Formula, Symmetry, System, Functional, Calculated E_g^dir [eV]
RbLi2BiBr3Cl3, P1, "under biaxial strain of +1% in the (100) plane, other dimensions fixed", HSE06, 4.555